DFT results

Task: estimate the MS0 result for YSn₂N₃ (space group I4/mmm).
Answer: formation energy per atom -0.17 eV per atom

Task: estimate the HSE06 result for Ti₆AuAs₂ (space group P-62m).
Answer: formation energy per atom -0.69 eV per atom

Task: estimate the HSE06+D3(BJ) result for HfTi₂S₅Se (space group P3m1).
Answer: formation energy per atom -1.62 eV per atom

Q: What does HSE06 give for MoPd2 (space group I4/mmm) (remark: doubtful: it includes the strain energy of another functional's geometry)?
A: The formation energy per atom is 0.06 eV per atom.

Task: estimate the PBEsol result for Ta₂Sn (space group I4/mmm).
Answer: formation energy per atom -0.06 eV per atom

Task: estimate the rSCAN result for Sc6Al2O (space group Fm-3m).
Answer: formation energy per atom -1.00 eV per atom

Task: estimate the HSE06 result for Ag₄Ge₂S₂Te₃Se (space group P1).
Answer: formation energy per atom -0.20 eV per atom

Task: estimate the HSE06 result for Rb₂PdO₂ (space group Cmc2₁).
Answer: formation energy per atom -0.97 eV per atom

Task: estimate the PBEsol result for Cs₂CN₂ (space group C2/m).
Answer: formation energy per atom -0.51 eV per atom

Q: What does rVV10 give for Sn₂TiS₂Se₄ (space group P3m1)?
A: The formation energy per atom is -0.61 eV per atom.

Q: What does vdW-DF-cx give for TaRuAl (space group P-62m) (remark: doubtful: it includes the strain energy of another functional's geometry)?
A: The formation energy per atom is -0.42 eV per atom.

Task: estimate the PET-OMat-S (machine-learned potential) result for Pb₅SSe₃Te (space group I4mm).
Answer: formation energy per atom -0.51 eV per atom

Q: What does LDA give for NaGaSe₂ (space group I-42d) (remark: doubtful: it includes the strain energy of another functional's geometry)?
A: The formation energy per atom is -0.81 eV per atom.

Task: estimate the PET-MAD-S 1.6 (machine-learned potential) result for Cs₂InGaSe₄ (space group C2).
Answer: formation energy per atom -1.14 eV per atom

Task: estimate the WC result for Li2Ta2SeS3 (space group P3m1).
Answer: formation energy per atom -1.29 eV per atom

Q: What does r2SCAN give for Y2PdZnO6 (space group R-3)?
A: The formation energy per atom is -2.38 eV per atom.